First-principles data

pristine W(110), (cyclopentadienyl)tris(dimethylamido)hafnium adsorbed on a full inhibitor layer of benzaldehyde (bound by benzaldehyde → C7H5O* + ½ H2; 2.0 per nm²), less one molecule per cell,, A = 1.48 nm², P = 10 Pa by transition-state theory on rev-vdW-DF2//r2SCAN+rVV10 (remark: not checked against measurements; with estimated vibrations) => lg θ$_{eq}$ for molecular adsorption at 250 °C, with no reactions considered -0.2
bare TiN(100) surface, RuO4 adsorbed on a full inhibitor layer of 1,2,4-triazole (bound by triazole → C2H2N3* + ½ H2; 5.6 per nm²), less one molecule per cell,, A = 1.78 nm², P = 10 Pa by transition-state theory on r2SCAN+rVV10 (remark: not checked against measurements; with estimated vibrations) => lg θ$_{eq}$ for molecular adsorption at 250 °C, with no reactions considered 0.0
amorphous Si3N4 with 4.3 NH2 and 4.3 NH per nm², (cyclopentadienyl)tris(dimethylamido)hafnium adsorbed on a full inhibitor layer of methanesulfonic acid (bound by MeSO3H + NH2* → CH3SO3* + NH3; 3.4 per nm²), less one molecule per cell,, 1.16 nm² cell, gas at 10 Pa by transition-state theory on ωB97M-V//r2SCAN+rVV10 (remark: not checked against measurements; one patch of a glass that a learned potential made; the slab has a lower form; with estimated vibrations) => lg θ$_{eq}$ for molecular adsorption at 250 °C, with no reactions considered -5.4
methylated amorphous SiO2 (a model of SiOCH), with 2.8 Si-CH3 and 1.4 OH per nm², carrying the product of O-H* + MoOCl4 → O-MoOCl3* + HCl, H2 adsorbed, 1.45 nm² cell, gas at 10 Pa by transition-state theory on rev-vdW-DF2//r2SCAN+rVV10 (remark: not checked against measurements; one patch of a glass that a learned potential made; the reference surface relaxed to a lower form; the slab may have a lower form) => lg θ$_{eq}$ for molecular adsorption at 250 °C, with no reactions considered -7.3
amorphous HfO$_2$ with 6.7 OH/nm², tetrakis(dimethylamido)hafnium adsorbed on a full inhibitor layer of butylamine (bound by BuNH2 + OH* → C4H10N* + H2O; 4.2 per nm²), less one molecule per cell,, A = 1.19 nm², P = 10 Pa by transition-state theory on r2SCAN+rVV10 (remark: not checked against measurements; one patch of a glass that a learned potential made; the adsorbed precursor has a lower state, perhaps behind a barrier; with estimated vibrations) => lg θ$_{eq}$ for molecular adsorption at 250 °C, with no reactions considered -7.5
bare Ru(0001), pentakis(dimethylamido)tantalum adsorbed on a full inhibitor layer of acetylacetone (enol) (bound by Hacac → C5H7O2* + ½ H2; 2.5 per nm²), 1.57 nm² cell, gas at 10 Pa by transition-state theory on r2SCAN+rVV10 (remark: not checked against measurements; with estimated vibrations) => lg θ$_{eq}$ for molecular adsorption at 250 °C, with no reactions considered -6.4
O-Ru(PhEt)(Et-chd·H)* on a-TiO$_2$ (4.1 OH per nm²), formed by reaction of Ru(PhEt)(Et-chd) with O-H*, H2 adsorbed, A = 1.46 nm², P = 10 Pa by transition-state theory on rev-vdW-DF2//r2SCAN+rVV10 (remark: not checked against measurements; one patch of a glass that a learned potential made; the precursor's own reaction is doubtful) => lg θ$_{eq}$ for molecular adsorption at 250 °C, with no reactions considered -7.4
pristine Mo(110), ethanol adsorbed, A = 1.12 nm², P = 10 Pa by transition-state theory on optB88-vdW//r2SCAN+rVV10 (remark: not checked against measurements) => lg θ$_{eq}$ for molecular adsorption at 250 °C, with no reactions considered -3.8